{"formula": "Mg2ZnCd3O6", "sg": "Cm", "xc": "SevenNet-l3i5 (machine-learned potential)", "shear modulus (Hill average) [GPa]": 29.83, "Young's modulus (Hill average) [GPa]": 81.69, "highest zone-centre vibration of the computed cell [cm⁻¹]": 540.7, "energy of mixing from MgZn2O3 and MgCd2O3 in the Cm structure [meV/atom]": 9.997}
{"formula": "tetragonal Zr2Ni(101)", "sg": "I4/mcm, tetragonal", "case": "6.0 Å slab", "xc": "r2SCAN meta-GGA", "remark": "doubtful: it includes the strain energy of another functional's geometry", "surface energy [J/m²]": 1.84}
{"formula": "InGa2PAs2", "sg": "P3m1", "xc": "r2SCAN meta-GGA", "volume [Å³ per atom]": 23.8}
{"formula": "tetragonal LiBaGaP2(100)", "sg": "I-4m2, tetragonal", "case": "7.9 Å slab", "xc": "HSE06@PBE", "ionization potential [eV]": 4.23}